Calculated properties

| crystal | case | functional | remark | net Rh loading per cycle at T = 300 °C [atoms/nm²] |
|---|---|---|---|---|
| thermal ALD of Rh on Rh(111) from Rh(acac)3, then HCHO | doses: 10 Pa for 2 s then 100 Pa for 10 s, with 5 s purges, acac: acetylacetonate | a mean-field microkinetic model on rev-vdW-DF2 (worse than guessing on published processes) | this model missed its lab check; the model has no sink for the precursor's carbon, so any that stays limits growth; self-limited growth, with solid C favoured | 0.17 |